Computed values

compound, system, method, remark, optical permittivity along a, optical permittivity along b, optical permittivity along c
rutile TiO2 with 1 La for Ti and 1 V for Ti in 16 formula units, "lowest arrangement found, stress-free, space group P1, the ideal rutile cell's axes a ≤ b", PBEsol on r2SCAN+rVV10 geometries, this method missed its lab check; the rutile cell is partly reconstructed; the rutile cell can't hold a distortion that may lower it, 6.82, 6.84, 8.12